Calculated properties

compound & symmetry & case & theory & remark & result \\
\hline
rhombohedral In6AlP2As5 & #160 & - & DFT-LDA & doubtful: it includes the strain energy of another functional's geometry & heat of formation -0.2 eV atom⁻¹ \\
tetragonal In & #139 & Hg(In), 1/32 substitution & DFT (r2SCAN) & doubtful: the k-mesh, or the interpolation on it, may be too coarse & a 3.205 Å; c 5.100 Å \\
orthorhombic Ca5Ga3 intermetallic & #69 & Ca(Ga)⁰ (site 2 of 3), 32-atom supercell & HSE12s & doubtful: the average over energy may be far from the value at the Fermi level itself, and can even change the other way & average DOS within approximately ±0.4 eV of the Fermi level 0.602 states/eV per atom \\
tetragonal NiAgIn4 intermetallic & #123 & Va(Ag)⁰, 24 atoms per supercell, pure elements as reference & DFT (r2SCAN) & - & E_form 0.5 eV \\
monoclinic La3Co2Ga3 intermetallic & #12 & - & rMS-RPBEl & - & average DOS within approximately ±0.2 eV of the Fermi level 0.555 states/eV per atom \\
Pt2Pd3Cu & P4/mmm & (110) surface, 7.8 Å film & DFT (r2SCAN) & - & WF 5.2 eV \\
tetragonal Mg5AgIn4 intermetallic & #123 & - & HSEsol & - & theoretical bandgap 0.0 eV \\
trigonal ScPdSi (scandium palladium silicide) & #157 & Ta(Sc), 1/9 substitution & r²SCAN+SOC & - & average DOS within approximately ±0.4 eV of the Fermi level 0.483 states/eV per atom \\
delafossite CuGaO2 & - & - & r²SCAN+D3(BJ)-ATM & - & heat of formation -1.5 eV atom⁻¹ \\
ScZr2N3 (scandium zirconium nitride) & - & thin (10-10)-oriented layer, roughly 11 Å in thickness, corresponding to a {211} face of the cubic parent & DFT (PBEsol) & - & average DOS within approximately ±0.2 eV of the Fermi level 0.404 states/eV per atom \\
tetragonal Y5AuSe4 (yttrium gold selenide) & #87 & (100) slab, d_slab = 18.1 Å & hybrid DFT (HSE06) & - & theoretical bandgap 0.0 eV \\
RhPt2Cu8 & C2/m & neutral Cu vacancy (site 1 of 4), 33-atom cell, from the pure elements & PET-OMat-S (machine-learned potential) & - & E_form 1.3 eV \\